When Ti$_{4}$FeNi (P4/mmm, #123) is calculated with EAM (force field), the elastic stiffness constant C$_{44}$ is 84.13 GPa, the Poisson's ratio (Voigt–Reuss–Hill average) is 0.362, the longitudinal wave speed c$_{L}$ in a polycrystal is 5.564 km/s, the transverse acoustic velocity v$_{T}$ in polycrystalline form is 2.590 km/s and the Debye temperature (elastic) is 350.2 K.
We ran r2SCAN meta-GGA on Ti$_{2}$TaSi$_{6}$ (C222, #21) and found that its compression modulus is 167 GPa.
We ran r2SCAN meta-GGA on Hf$_{2}$Ti$_{4}$In$_{2}$C (101) (I4/mmm, #139) (t$_{film}$ = 19.6 Å) and found that its DOS within ~0.2 eV of E$_{F}$ is 0.911 states/eV per atom.
When $\mathrm{S_{As}}$ (site 2 of 3) in CuSn$_{2}$As$_{3}$ (Cc, #9) (substituted fraction x = 1/18) is calculated with DFT-LDA (remark: doubtful: it includes the strain energy of another functional's geometry), the energy of substitution is -0.01 eV.
We ran HSE06 hybrid DFT on FePd$_{8}$ (110) (I4/mmm, #139) (t$_{film}$ = 11.6 Å) and found that its DOS within ~0.2 eV of E$_{F}$ is 0.447 states/eV per atom, its spin polarization around the Fermi energy is -52.30 % and its largest single-site spin moment (m$_{max}$) is 3.880 Bohr magnetons.
When MgAlGaHfO$_{6}$ (R3, #146) is calculated with HSE06 hybrid DFT, the volume per atom is 10.1 Å³/atom.
We ran r2SCAN meta-GGA on the (010) surface of Pt3In2Sb (Cmcm) (10.6 Å film) (remark: doubtful) and found that its DOS within ~0.2 eV of E$_{F}$ is 0.459 states/eV per atom.
We ran MACE-MPA-0 (machine-learned potential) on $\mathrm{Au_{Cu}}$ (11-fold site) in BaCu$_{8}$P$_{4}$ (P-1, #2) (substituted fraction x = 1/16) and found that its energy of substitution is 0.46 eV.
We ran PBEsol+DMFT on the (110) surface of MgIrCoAl (F-43m) (4.2 Å film) and found that its calculated band gap E$_{g}$ is 0.00 eV.
We ran HSE06 hybrid DFT on $\mathrm{In_{Si}}$ in RuNi$_{3}$Si$_{8}$ (Fmmm, #69) (substituted fraction x = 1/16) and found that its DOS within ~0.4 eV of E$_{F}$ is 0.192 states/eV per atom.
When $\mathrm{H_{i}}$ (q = 0) in Ti$_{5}$CrC$_{2}$N$_{4}$ (P1, #1) (calculated in a cell of 24 atoms) is calculated with optPBE-vdW, the DOS within ~0.4 eV of E$_{F}$ is 0.397 states/eV per atom, the spin polarization around the Fermi energy is 0.15 %, the net spin magnetisation per cell is 3.456 Bohr magnetons and the largest single-site spin moment (m$_{max}$) is 1.948 Bohr magnetons.
When $\mathrm{I_{S}}$ in NaLiH$_{2}$S$_{2}$ (C2, #5) (substituted fraction x = 1/8) is calculated with PBEsol+D3(BJ), the calculated HOMO-LUMO gap is 0.000 eV.